compound	symmetry	functional	remark	mixing enthalpy with respect to P4/nmm HfSiS and P4/nmm HfSiTe [meV atom⁻¹]
Hf₂Si₂TeS	P4mm	LAK	doubtful: it includes the strain energy of another functional's geometry	32.32